crystal, system, theory, remark, "core-level Co 2p3/2 binding energy (from the Fermi level, calibrated to one measured line) [eV]"
pristine CoSi2(111) terminated by a complete Si–Co–Si triple layer, "surface Co atom (bonded to 7 Si, and to S of the adsorbate; 0.5 Å below the adsorbate-free surface's top heavy atom) beside reacted H2S (split into SH (on Co and Si) and H (on Co)), areal coverage of 0.91 per square nanometer", r2SCAN ΔSCF on r2SCAN+rVV10 geometries, "its lab check passed, but had no case like this; its calibration, in a metal, may not carry over; other products may be lower", 778.37
clean (0001) surface of cobalt, "surface Co atom (bonded to 9 Co, and to Br of the adsorbate; 0.1 Å above the adsorbate-free surface's top heavy atom; one of 3 alike) beside reacted HBr (split into Br (on Co) and H (on Co)), areal coverage of 1.19 per square nanometer", RPBE ΔSCF on r2SCAN+rVV10 geometries, "its calibration, in a metal, may not carry over; other products may be lower; about the mean of a spin-split line", 778.09